| Compound | Symmetry | Case | Functional | Remark | Result |
|---|---|---|---|---|---|
| ordered Cd0.125Zn0.875S | P3m1, No. 156 | - | GGA-PBE | without LO-TO splitting | highest Γ-point phonon frequency 330 cm-1 |
| MoReS2Te2 | - | freestanding sheet, uniaxial strain of +2.4% parallel to the shortest primitive vector | GGA-PBEsol | - | in-plane lateral strain -0.490 % |